{"formula": "BaTiS2O", "sg": "P4/mmm", "xc": "BLYP", "remark": "doubtful: the cell and its end members may not have kept one structure", "energy of mixing from BaTiO3 and BaTiS3 in the Pm-3m structure [meV/atom]": 48.09}